Compound  Symmetry  System  Functional  Remark  (−3/−2) thermodynamic transition level above the valence band edge [eV]  (−3/−2) thermodynamic transition level below the conduction band edge [eV]
cubic Ba2GaNbO6  No. 225  Nb-site vanadium  hybrid DFT (HSE06)  further charges may be stable  4.72  0.09